Simulation summary

With vdW-DF, we obtain for an atomically thin sheet of MoWTe<sub>4</sub> (space group Pmma) (3 ML) a calculated band gap of 0.8 eV.

With PBE0@PBE, we obtain for AgLiCl<sub>2</sub>(11-20) (space group R-3m) (d<sub>slab</sub> = 7.4 Å) a calculated band gap of 4.9 eV.

With HSE06@PBE, we obtain for AlGaSb<sub>2</sub>(11-20) (space group P3m1) (d<sub>slab</sub> = 8.7 Å) a calculated band gap of 1.4 eV.

Experiment gives bulk ZrO2 (tetragonal, P42/nmc) a band gap of 5.8 eV. With HSE06@PBE, we obtain for the (100) surface of ZrO2 (space group P42/nmc) (9.0 Å film) a calculated band gap of 4.9 eV.

Calculations on InGaAl2Se6 (space group Pm) with DFT-HSE06 yield a calculated band gap of 1.8 eV.

Measurements on bulk GaTlSe2 (C2/c) find a band gap of 1.93 eV (indirect). With HSE06@PBE, we obtain for GaTlSe<sub>2</sub>(100) (space group I4/mcm) (d<sub>slab</sub> = 3.9 Å) a calculated band gap of 1.5 eV.

With DFT-PBEsol, we obtain for Si<sub>2</sub>N<sub>2</sub>O (space group Cmc2<sub>1</sub>) a calculated band gap of 5.0 eV.

In the lab, bulk Te (hexagonal, P3121) shows a band gap of 0.33 eV. Calculations on trigonal Te(0001) (space group P3<sub>1</sub>21) (d<sub>slab</sub> = 9.9 Å) with DFT-HSE06 yield a calculated band gap of 0.0 eV.